compound & case & method & remark & result \\
\hline
aluminum nitride & strontium atom occupying an aluminum lattice site, charge +2, spin 3/2, about Cs symmetry, nucleus: Al with 4 N at 1.85 to 1.94 Å, 1.94 Å from the atom with the most spin, mean of 2 alike & DD-PBE0 on HSE06 geometries & the ground state is unsure; the isotropic part lacks core polarization & ²⁷Al Fermi contact coupling A$_{iso}$ -6.80 MHz; b(²⁷Al) = (A$_{∥}$ − A$_{iso}$)/2 0.29 MHz \\
sphalerite-structure AlN:(Be,Sn) with 16.7 at.% Be and 16.7 at.% Sn relative to all cations & fully relaxed Al$_{32}$Be$_{8}$Sn$_{8}$N$_{48}$ supercell, one special quasi-random structure & r2SCAN & the same calculation in HSE06 missed its lab check & calculated band gap (counting any defect levels) 2.76 eV \\
amorphous In$_{3}$GaZn$_{2}$O$_{8}$ with an amorphous Al$_{2}$O$_{3}$ overlayer & O atom (bonded to 1 Al at 1.76 Å and 2 In at 2.06 to 2.09 Å; 2.9 Å from the defect's centre; 2.2 Å into the amorphous In3GaZn2O8 from the interface) at an O vacancy with added S (charge 0; 0.4 Å into the amorphous Al2O3 from the interface) in a stack & r²SCAN ΔSCF on HSE06 geometries & atoms' shifts narrowly missed their lab check; one small model of the interface; includes a wider rearrangement of the stack & O 1s core-level shift relative to the same atom in the defect-free structure 0.47 eV \\
formation of IrO(CH$_{2}$CHCH$_{2}$)(CO)$_{3}$ and N$_{2}$ from Ir(CH$_{2}$CHCH$_{2}$)(CO)$_{3}$ and N$_{2}$O by gas-phase O-atom transfer & - & ωB97M-V//ωB97X-D3(BJ) & this method missed its lab check on activation energies; a far lower saddle may exist & H(TS) − ΣH(isolated starting reactants) at 298 K for step 2 of 2 on the singlet path -8.4 kJ/mol \\